Formula	Space group	Method	Result
CaAu2AgZn2	P-3m1	r²SCAN	density of states within about 0.2 eV of the Fermi level 0.319 states/eV per atom; Drude plasma energy (mean over directions) 6.179 eV; Drude plasma energy (in the basal plane) 6.777 eV; Drude plasma energy (along c) 4.762 eV; resistivity times mean free path, ρλ (mean over directions) 12.66 10⁻¹⁶ Ω m²; resistivity times mean free path, ρλ (in the basal plane) 10.69 10⁻¹⁶ Ω m²
TaNbCu2Si4	P4mm	PBEsol	density of states within about 0.2 eV of the Fermi level 0.176 states/eV per atom; shear modulus (Hill average) 113.1 GPa; Young's modulus (Hill average) 280.8 GPa; elastic constant C11 313.6 GPa; elastic constant C12 139.6 GPa; elastic constant C13 114.3 GPa